Simulation summary

Task: estimate the GGA-PBE result for cubic Ag3KLi4S4 [No. 215].
Answer: mean atomic volume 19.8 Å^3/atom

Q: What does rev-vdW-DF2 give for trigonal Ga4GeTe7 [No. 164]?
A: The mean atomic volume is 26.9 Å^3/atom.